DFT results

At the r2SCAN level, MoGe (P213) shows a magnetic moment of 0.00 μB per atom.
At the r2SCAN+rVV10 level, a vertical MoSe2/WTeS heterostructure of monolayers shows a binding energy of 17.6 meV/Å², a spacing of 3.43 Å and an interface dipole of -0.0427 eV.
According to r2SCAN+rVV10, a vertical LaOBr/Bi2Se3 heterostructure of monolayers has a binding energy of 11.1 meV/Å², a spacing of 3.43 Å and an interface dipole of -0.0876 eV.
According to r2SCAN+rVV10, Na (110) [Im-3m] deposited on Tc (0001) [P63/mmc] has a work of separation of 1.45 J/m², a shortest distance across of 2.89 Å and a contact potential of -1.81 eV.
At the r2SCAN+rVV10 with HSE06 band edges level, Pnma AlO2H(100) on P63/mmc Al5C3N(0001) shows a valence offset (film less substrate) of -3.91 eV and a conduction offset (film less substrate) of 1.64 eV.
At the r2SCAN level, a CuMo electrode on Al2O3 (remark: a learned potential made the glass) shows a work function of the parted electrode of 4.10 eV and a unrelaxed work of separation of 1.51 J/m².
According to r2SCAN with hybrid band edges, amorphous Hf2Ta2O9 on GaN (remark: a learned potential made the glass; this method failed a lab check: barrier for electrons) has an electron barrier of 1.38 eV.
According to r2SCAN+rVV10, CdSe (100) [F-43m] deposited on BaTiO3 (100) [Amm2] has a work of separation of 0.620 J/m², a shortest distance across of 2.25 Å and an interface dipole of 0.784 eV.
According to r2SCAN+rVV10, InSe (0001) [R3m] deposited on BaWO4 (101) [I41/a] has a work of separation of 0.228 J/m², a shortest distance across of 3.12 Å and an interface dipole of 0.282 eV.
At the r2SCAN+rVV10 level, Ir (100) [Fm-3m] deposited on Co2Al9 (001) [P21/c] shows a work of separation of 6.69 J/m², a shortest distance across of 2.51 Å and a contact potential of 1.59 eV.
According to r2SCAN+rVV10, monolayer MoS2 on TiC(100) has a unrelaxed work of separation of 0.450 J/m², a spacing of 3.12 Å, a work function of the contact of 4.66 eV and a change of vacuum level on adding the sheet of 0.0795 eV.
At the r2SCAN+rVV10 level, BaMoO4 (001) [I41/a] deposited on BaSnO3 (100) [Pm-3m] shows a work of separation of 1.15 J/m², a shortest distance across of 2.24 Å and an interface dipole of -1.04 eV.
According to r2SCAN+rVV10 with HSE06 band edges, the BaO (100) [Fm-3m]/CuAlTe2 (001) [I-42d] interface has a valence offset (film less substrate) of -0.00284 eV and a conduction offset (film less substrate) of 1.11 eV.
At the r2SCAN+rVV10 level, MgO (100) [Fm-3m] deposited on MgBe2N2 (10-11) [P-3m1] shows a work of separation of 1.35 J/m², a shortest distance across of 1.75 Å and an interface dipole of -0.941 eV.
At the HSE06 + spin-orbit coupling level, the In0.0625Ga0.9375As/Si0.03125Ge0.96875 heterojunction on a (110) GaAs substrate shows a hole barrier from the first layer into the second of -0.525 eV, a computed first layer's gap of 1.20 eV and a computed second layer's gap of 0.720 eV.
According to r2SCAN with HSE06 band edges, the Mo2C/Ga2AsP (001) interface (remark: this method failed a lab check: a barrier's change between two contacts on one III–V crystal; this method failed a lab check: a barrier's change between two nitrides or other such compounds on Si or Ge) has an electron barrier of 1.07 eV and a hole barrier of 0.737 eV.
According to r2SCAN+rVV10, NiMnSb (111) [F-43m] deposited on HfGeTe4 (010) [Cmc21] has a shortest distance across of 2.51 Å and an interface dipole of -0.269 eV.
At the r2SCAN+rVV10 with HSE06 band edges level, the Cu2CdGeTe4 (001) [I-42m]/MgO (100) [Fm-3m] interface, fit 2 shows a valence offset (film less substrate) of 2.80 eV and a conduction offset (film less substrate) of -3.36 eV.
According to r2SCAN+rVV10 with HSE06 band edges, the La2SiO5 (100) [P21/c]/RuP2 (010) [Pnnm] interface has a valence offset (film less substrate) of -2.68 eV and a conduction offset (film less substrate) of 2.52 eV.
According to r2SCAN+rVV10, Co2FeSi (110) [Fm-3m] deposited on YPt2 (110) [Fd-3m] has a work of separation of 3.34 J/m², a shortest distance across of 2.39 Å and a contact potential of 0.618 eV.
At the r2SCAN+rVV10 with HSE06 band edges level, Ga2O3 (100) (β-gallia type) covered by Tl (0001) shows an electron barrier of 0.239 eV.
According to r2SCAN+rVV10, Zn (0001) [P63/mmc] deposited on YP (100) [Fm-3m] has a work of separation of 0.968 J/m², a shortest distance across of 2.45 Å and a contact potential of 0.309 eV.
According to r2SCAN+rVV10, Sb2Te2Se (0001) [R-3m] deposited on InTaO4 (010) [P2/c] has a work of separation of 0.426 J/m², a shortest distance across of 3.04 Å and an interface dipole of -0.450 eV.
At the r2SCAN+rVV10 level, Ba2ZnN2 (001) [I4/mmm] deposited on SrS (100) [Fm-3m] shows a work of separation of 1.19 J/m², a shortest distance across of 2.70 Å and an interface dipole of -2.41 eV.
According to r2SCAN+rVV10, Ca (100) [Fm-3m] deposited on CaCO3 (10-14) [R-3c] has a shortest distance across of 2.36 Å and an interface dipole of 1.24 eV.
At the r2SCAN+rVV10 level, NiSi2 (111) [Fm-3m] deposited on InGaAs2 (100) [P-4m2] [zincblende (110)] shows a shortest distance across of 2.34 Å and an interface dipole of 0.0606 eV.
At the r2SCAN+rVV10 level, Pd(111) on CaTiO3(001) (orthorhombic perovskite structure) (remark: this method failed a lab check: a work of adhesion's change between two substrates) shows a work of separation of 1.21 J/m², a work of adhesion (at most twice the metal's surface energy) of 1.21 J/m² and a contact angle of 111 degrees.
At the r2SCAN+rVV10 level, two-layer HfTeS4 shows a normal stiffness of 49.9 GPa/nm, a shear stiffness of 13.8 GPa/nm and a gap between the layers' outermost nuclei of 2.94 Å.
According to r2SCAN+rVV10, a vertical WTeSe/HfS2 heterostructure of monolayers has a binding energy of 15.8 meV/Å², a spacing of 3.40 Å and an interface dipole of -0.0845 eV.
According to r2SCAN, tetragonal HfMoN (P4/nmm) has a work of adhesion to Al(111) by r2SCAN of 1.01 J/m², an energy of the interface with Al(111) by r2SCAN of 1.50 J/m² and a wetting ratio with Al(111) by r2SCAN of 0.54.
According to r2SCAN+rVV10, a vertical PtO2/Sb2Te3 heterostructure of monolayers has a binding energy of 17.4 meV/Å² and a spacing of 3.00 Å.
At the HSE06 with spin-orbit coupling where it matters, averaged at 300 K level, monoclinic SrAs2P (C2/m) shows a mean hole mass in HSE06 of 0.20 mₑ.